Calculated properties

Formula	Space group	Theory	Remark	Formation energy per atom [eV per atom]
tetragonal ordered Sc0.5Al0.5N	#129	SCAN	doubtful: it includes the strain energy of another functional's geometry	-1.77